DFT results

DFT-LDA predicts that Hg1 I1 In1 Te1 (space group P3m1) (biaxially strained by +1.6% in the (0001) plane, cell otherwise fixed) has a strain energy per atom of 3.282 meV atom⁻¹ and an avg. in-plane stress (+ = tension) of 0.936 GPa. SevenNet-0+D3(BJ) (machine-learned potential) gives CAuClSe (space group Cmcm) (-0.5% biaxial strain in the (010) plane) (remark: doubtful: it relaxed to a cell whose proportions differ from the given one's by over 8%) a strain energy per atom of 0.102 meV atom⁻¹ and an avg. in-plane stress (+ = tension) of -0.098 GPa. PET-OMAD-S (machine-learned potential) gives As2 La2 Pt1 (space group P63/mmc) (+3% (0001) biaxial strain) a strain energy per atom of 17.93 meV atom⁻¹ and an avg. in-plane stress (+ = tension) of 3.833 GPa. rev-vdW-DF2 predicts that Br1 Te1 (space group C2/m) (+1.12% shear deformation between [010] and [100]) has a strain energy per atom of 0.177 meV atom⁻¹ and a shearing stress of 0.151 GPa. MACE-MPA-0 (machine-learned potential) predicts that MnFe2Co4Pt2 (space group P3m1) (+2% biaxial strain in the (0001) plane) has a strain energy per atom of 9.785 meV atom⁻¹ and an avg. in-plane stress (+ = tension) of 5.877 GPa. rVV10 gives C22H14N2O2S (space group C2/c) (biaxially strained by +1.6% in the (100) plane, cell otherwise fixed) a strain energy per atom of 0.432 meV atom⁻¹ and an avg. in-plane stress (+ = tension) of 0.354 GPa. r2SCAN meta-GGA gives zircon-type LuVO4 (space group I41/amd) (-1.5% biaxial strain in the (001) plane) a strain energy per atom of 5.913 meV atom⁻¹ and an avg. in-plane stress (+ = tension) of -4.551 GPa. MACE-MPA-0 (machine-learned potential) gives La1 Sc2 Si4 (space group Immm) (-0.5% (001) biaxial strain) a strain energy per atom of 0.590 meV atom⁻¹ and an avg. in-plane stress (+ = tension) of -0.977 GPa. GFN1-xTB (tight binding) gives Ge2 Si2 Sn1 (space group Imm2) (+3% [100] uniaxial strain) a strain energy per atom of 5.418 meV atom⁻¹ and a uniaxial normal stress (compression negative) of 2.213 GPa. PET-MAD-S 1.6 (machine-learned potential) gives half-Heusler TiPtGe (space group F-43m) (+1.5% [110] uniaxial strain) a strain energy per atom of 2.160 meV atom⁻¹ and a uniaxial normal stress (compression negative) of 2.726 GPa. SG4 gives Sb4 Te3 (space group R-3m) (+3.6% shear deformation between [11-20] and [0001]) a strain energy per atom of 6.138 meV atom⁻¹ and a shearing stress of 1.794 GPa. rev-vdW-DF2 gives S2 Sn3 Te4 (space group P3m1) (+1.5% [11-20] uniaxial strain) (remark: doubtful) a strain energy per atom of 0.844 meV atom⁻¹. EAM (force field) gives Ta6 W1 (space group C2/m) (+3% (010) biaxial strain) a strain energy per atom of 25.03 meV atom⁻¹ and an avg. in-plane stress (+ = tension) of 7.560 GPa. MACE-MPA-0 (machine-learned potential) gives CuAl2-type FeGe2 (+3% [100] uniaxial strain, lateral dimensions fixed) a strain energy per atom of 7.355 meV atom⁻¹ and a uniaxial normal stress (compression negative) of 5.267 GPa. r2SCAN meta-GGA gives gupeiite (Fe3Si) (-4.5% [111] uniaxial strain, lateral dimensions fixed) (remark: doubtful) a strain energy per atom of 28.03 meV atom⁻¹ and a uniaxial normal stress (compression negative) of -20.54 GPa. rVV10 gives C10H10O2S2 (space group C2/c) (+0.75% (010) biaxial strain) a strain energy per atom of 0.120 meV atom⁻¹ and an avg. in-plane stress (+ = tension) of 0.228 GPa. r²SCAN+D3(BJ) predicts that Te3 Ti1 (space group P21/m) (+3% [100] uniaxial strain, lateral dimensions fixed) (remark: doubtful) has a strain energy per atom of 5.788 meV atom⁻¹. DFT (PBEsol) predicts that Cd4 Cs2 K1 P4 Rb1 (space group C2/m) (biaxially strained by +2% in the (010) plane, cell otherwise fixed) has a strain energy per atom of 4.759 meV atom⁻¹ and an avg. in-plane stress (+ = tension) of 1.359 GPa. PET-MAD-S 1.6 (machine-learned potential) gives O3 Pb1 Sn1 (space group I4/mcm) (-0.75% (001) biaxial strain) a strain energy per atom of 1.219 meV atom⁻¹ and an avg. in-plane stress (+ = tension) of -1.938 GPa. SevenNet-0+D3(BJ) (machine-learned potential) gives S3 Se1 W2 (space group Cm) (+2.4% (100) biaxial strain) a strain energy per atom of 16.03 meV atom⁻¹ and an avg. in-plane stress (+ = tension) of 5.744 GPa. PET-OMat-S (machine-learned potential) predicts that Fe3 Sn1 (space group P63/mmc) (+0.5% (10-10) biaxial strain) has a strain energy per atom of 0.461 meV atom⁻¹ and an avg. in-plane stress (+ = tension) of 1.019 GPa. PET-MAD-S 1.6 (machine-learned potential) gives Al4 Ga1 N2 P3 (space group R3m) (-0.8% (10-10) biaxial strain) a strain energy per atom of 1.511 meV atom⁻¹ and an avg. in-plane stress (+ = tension) of -1.864 GPa. MACE-MPA-0 (machine-learned potential) predicts that Ba2 O8 Ru3 (space group C2/m) (-1.2% (001) biaxial strain) has a strain energy per atom of 1.090 meV atom⁻¹ and an avg. in-plane stress (+ = tension) of -0.933 GPa. GFN1-xTB (tight binding) gives As1 B4 P3 (space group P3m1) (+1.2% shear deformation between [11-20] and [1-100]) a strain energy per atom of 0.783 meV atom⁻¹ and a shearing stress of 1.706 GPa. SevenNet-l3i5 (machine-learned potential) predicts that B2 MnPd (space group Pm-3m) (-1% (111) biaxial strain) (remark: not the ground state) has a strain energy per atom of 2.207 meV atom⁻¹ and an avg. in-plane stress (+ = tension) of -2.333 GPa. SCAN+rVV10 predicts that rhombohedral graphite (C) (space group R-3m) (+2.4% uniaxial strain along [1-100]) has a strain energy per atom of 16.10 meV atom⁻¹ and a uniaxial normal stress (compression negative) of 24.47 GPa. PET-MAD-S 1.6 (machine-learned potential) gives C2 Si1 Ti3 (space group P63/mmc) (+1% (10-10) biaxial strain) a strain energy per atom of 2.707 meV atom⁻¹ and an avg. in-plane stress (+ = tension) of 3.525 GPa. r²SCAN+D3(BJ) predicts that Hf1 S3 Se1 Ti1 (space group Pm) (+1% (100) biaxial strain) has a strain energy per atom of 2.040 meV atom⁻¹ and an avg. in-plane stress (+ = tension) of 1.672 GPa. EAM (force field) gives Co2PdFe4 (space group I4mm) (-0.8% biaxial strain in the (110) plane) a strain energy per atom of 1.629 meV atom⁻¹ and an avg. in-plane stress (+ = tension) of -2.802 GPa. PET-OMat-S (machine-learned potential) predicts that Ga3 In1 Ni4 (space group R-3m) (+3% [11-20] uniaxial strain) has a strain energy per atom of 4.037 meV atom⁻¹ and a uniaxial normal stress (compression negative) of 3.253 GPa. PET-OMat-S (machine-learned potential) predicts that Co5 Fe2 Ni5 (space group C2/m) (-0.5% (010) biaxial strain) has a strain energy per atom of 0.381 meV atom⁻¹ and an avg. in-plane stress (+ = tension) of -1.165 GPa. SevenNet-0 (machine-learned potential) predicts that NiAuIn (space group Imma) (-0.8% uniaxial strain along [010]) (remark: doubtful: it relaxed to a cell whose proportions differ from the given one's by over 8%) has a strain energy per atom of 0.219 meV atom⁻¹ and a uniaxial normal stress (compression negative) of -0.483 GPa.